r²SCAN predicts that the neutral Ni vacancy in Cu3NiSc4 (space group P4/mmm) (periodic cell with 32 atoms) has a mean outward shift of the defect site's first shell of neighbours of -0.020 Å and a largest shift of a host atom of 0.165 Å.
r²SCAN gives Pd incorporated on the In sublattice in B1 indium nitride (substituted fraction x = 1/16) a lattice constant a of 4.643 Å, a mean distance from the doped site to its 6 nearest neighbours of 2.302 Å and a change in volume per atom of -0.780 %.
r²SCAN predicts that the neutral Ga vacancy in Ga2Rh3Ca (space group P6/mmm) (36-atom simulation cell, with respect to the elemental phases) has a formation energy of 3.06 eV.
PBEsol gives the (001) surface of TaGe (space group P213) (10.2 Å film) a density of states within about 0.2 eV of the Fermi level of 0.425 states/eV per atom.
PBEsol gives Lu incorporated on the Mo sublattice in γ-molybdenum monocarbide (space group P-6m2) (substituted fraction x = 1/18) a density of states within about 0.4 eV of the Fermi level of 0.344 states/eV per atom.
PBEsol+SOC predicts that the (0001) surface of CoRu3 (space group P63/mmc) (film 4.2 angstroms in thickness) has a net magnetic moment of 0.18 μB/atom.
HSE06 predicts that Mo incorporated on the W sublattice in WMnCa2O6 (space group P21/c) (substituted fraction x = 1/4) (remark: not the ground state) has a calculated widest gap near the Fermi level of 2.190 eV, a calculated gap between filled and empty levels of 2.190 eV, a net spin moment of the cell of 20 μB and a largest spin moment on one atom of 4.393 μB.
r²SCAN predicts that BiAlO3 (space group C2/m) has a volume of 12.1 Å³/atom.
LDA predicts that a two-dimensional structure of ScTaO4 (scandium tantalate) (space group P2/m) (3-layer stack) has an electron affinity of 4.82 eV.
mBEEF gives a neutral Ni vacancy (site 3 of 5) in VNi14Ge (space group P4/mmm) (32-atom cell) (remark: doubtful) a density of states within about 0.4 eV of the Fermi level of 0.746 states/eV per atom, a spin polarisation near the Fermi level of -52.24 %, a net spin moment of the cell of 11.96 μB and a largest spin moment on one atom of 1.213 μB.
HSE06 predicts that the (10-11) surface of Na2ThAs2 (space group P-3m1) (13.7 Å film) has an electron affinity of 4.13 eV.
mBJ gives neutral F at an interstitial site in Zn5MgO6 (space group Pm) (periodic cell with 24 atoms) a calculated widest gap near the Fermi level of 3.048 eV and a calculated gap between filled and empty levels of 0.000 eV.
r2SCAN+rVV10 gives Ag incorporated on the Cu sublattice in Cu2AuPd5 (space group I4/mmm) (substituted fraction x = 1/8) a density of states within about 0.4 eV of the Fermi level of 0.807 states/eV per atom.
r²SCAN gives neutral antisite Si on the Ir sublattice in IrLaSiP (space group P4/nmm) (periodic cell with 32 atoms) a mean outward shift of the defect site's first shell of neighbours of 0.031 Å and a largest shift of a host atom of 0.048 Å.
mBEEF gives Hf incorporated on the Ca sublattice in Pt3RhCa2Si4 (space group C222) (substituted fraction x = 1/6) a density of states within about 0.4 eV of the Fermi level of 0.373 states/eV per atom.
r²SCAN predicts that the neutral Sc vacancy (site 1 of 2) in Al2GaSc3N6 (space group P-3m1) (periodic cell with 48 atoms) (remark: doubtful: the moment doesn't fit the electron count, so bands are partly filled on this k-mesh) has a net spin moment of the cell of 2.492 μB and a largest spin moment on one atom of 0.313 μB.
B1WC predicts that Al2Ga4P3Sb3 (space group Pm) has a calculated widest gap near the Fermi level of 0.541 eV and a calculated gap between filled and empty levels of 0.541 eV.
TM predicts that the (100) surface of In5PAs2Sb2 (space group I-4m2) (film 8.8 angstroms in thickness) has an electron affinity of 3.89 eV.
vdW-DF2 predicts that the (001) surface of Pd10Mn (space group C2/m) (film 11.8 angstroms in thickness) has a work function of 5.27 eV.
HSE06 gives Cu incorporated on the Ni sublattice in NiRhP (space group P4/nmm) (substituted fraction x = 1/8) (remark: doubtful) a density of states within about 0.4 eV of the Fermi level of 0.163 states/eV per atom.
PBEsol predicts that the (100) surface of YFe2GeP (space group I4mm) (3.9 Å film) has a surface energy of 2.04 J/m2.
PBEsol gives Hg2Zn2SSeTe2 (space group Pmm2) a volume of 27.3 Å³/atom.
PBEsol predicts that a neutral Ca vacancy (12-fold site) in Ca5Ag (space group C2/m) (36-atom cell) has a density of states within about 0.4 eV of the Fermi level of 1.099 states/eV per atom.
PBEsol predicts that Sn3In (space group I4/mmm) (remark: doubtful) has a density of states within about 0.4 eV of the Fermi level of 0.493 states/eV per atom.